Simulation summary

compound  symmetry  case  theory  remark  surface energy [J/m²]
Al17P18H3 (10-10)  R3m, rhombohedral  -  DFT-r2SCAN  -  0.85
Cs8(SH)4(SeH)3F (10-1)  Pm, monoclinic  -  r2SCAN+rVV10  -  0.22
Mg3Sc2GeS4 (20-3)  Cm, monoclinic  -  DFT-r2SCAN  may be polar  0.63
cadmium zinc oxide (CdZn2O3)  Cmc2_1, orthorhombic  (110) surface plane  DFT-r2SCAN  -  1.07
Li7CuGa8Te16  P-4  (110) surface  DFT-r2SCAN  -  0.51
Ba8Ca3HgSe4O24  Pm-3m  (211) surface  DFT-r2SCAN  -  1.44
tantalum tungsten germanide (TaW2Ge)  P4/nmm, tetragonal  (001) surface plane  DFT-r2SCAN  -  0.77
Rb4CdW2O6F6  R-3m  (01-12) surface  r2SCAN+rVV10  -  0.37
SrNd3Os4Si12  Imm2  (100) surface  DFT-r2SCAN  -  1.48
Ni2GaSi3  C2221  (131) surface, no spin  DFT-r2SCAN  -  1.51
Mg2InIrTeO8 (111)  C2, monoclinic  -  DFT-r2SCAN  may be polar  1.03
lanthanum lutetium oxide (LaLuO3)  R-3, rhombohedral  (11-20) surface plane  DFT-r2SCAN  -  0.99
Tl2ZnSiS4 (110)  I-4, tetragonal  -  r2SCAN+rVV10  perhaps lowered by a distortion  0.41
CuMgSi2O6 (120)  P2_1/c, monoclinic  -  DFT-r2SCAN  -  1.12
Rb2GeCl4 (001)  P2_12_12, orthorhombic  -  r2SCAN+rVV10  -  0.21
NiAuGa  P4mm  (110) surface, no spin  r2SCAN+rVV10  -  1.40
mercury zinc oxide (HgZnO2)  R-3m, rhombohedral  (01-12) surface plane  DFT-r2SCAN  -  0.38
molybdenum osmium boride (MoOsB2)  Imm2, orthorhombic  (013) surface plane  DFT-PBEsol  -  3.37
silver zinc tantalum oxide (Ag3Zn2TaO6)  C2/m, monoclinic  (010) surface plane  DFT-r2SCAN  -  0.67
rubidium gallium selenide (RbGaSe2)  C2/c, monoclinic  (110) surface plane  r2SCAN+rVV10  -  0.19
cesium yttrium sulfide (CsYS2)  R-3m, rhombohedral  (0001) surface plane  r2SCAN+rVV10  -  0.55
calcium copper oxide (CaCuO2)  P4/mmm, tetragonal  (112) surface plane  DFT-r2SCAN  -  1.11
Pt-Cu-Pb compound Pt8Cu4Pb  I4/mmm, tetragonal  (001) surface plane  DFT-r2SCAN  -  1.43
BeAl2C2  P-4m2  (112) surface  DFT-r2SCAN  -  1.85
Er-Pt-Ga compound Er2Pt9Ga3  C2/c, monoclinic  (001) surface plane, another termination  DFT-r2SCAN  -  1.62
lithium magnesium fluoride (Li2Mg3F8)  P4_32_12, tetragonal  (110) surface plane  r2SCAN+rVV10  -  0.27
mercury cadmium palladium oxide (Hg8Cd7PdO16)  P-1, triclinic  (001) surface plane  DFT-r2SCAN  -  0.50
Ba31CaTi7SiN32 (010)  P1, triclinic  -  DFT-r2SCAN  perhaps lowered by a distortion  0.58
HfTa2Nb2W12Os2 (601)  C2/m, monoclinic  -  DFT-r2SCAN  -  3.46
lanthanum copper antimonide (La6Cu5Sb8)  I-4, tetragonal  (110) surface plane  DFT-r2SCAN  -  0.92
Hf32O15N32 (111)  P1, triclinic  -  DFT-r2SCAN  -  1.50
calcium lanthanum nitride (Ca3LaN3)  P6_3/mmc, hexagonal  (11-28) surface plane  DFT-r2SCAN  -  0.90